Simulation summary

Compound  System  Method  Mixing enthalpy ΔH$_{mix}$ with respect to Hf$_2$ZrSe$_6$ and Hf$_2$ZrS$_6$ in the same 2D structure [meV per atom]
Hf$_2$ZrSeS$_5$  freestanding sheet  DFT-PBEsol  1.297